DFT results

crystal & symmetry & system & theory & result \\
\hline
cobalt dititanate & #63 & neutral O vacancy & r2SCAN+U & change of the net moment by a vacancy 0.00 μB \\
ZrRh2Cu & P4/mmm & - & r2SCAN+rVV10 & net magnetic moment 0.00 μB per atom \\
Co9Si4B2 & I-42m & interstitial He & r²SCAN & binding energy of one added He atom -2.95 eV; volume that one added He atom takes up 5.0 Å³; change of the cell's net moment with one He atom added 0.60 μB \\
CrSn$_{15}$Te$_{16}$ & #229 & - & HSE06 & calculated band gap 0.00 eV \\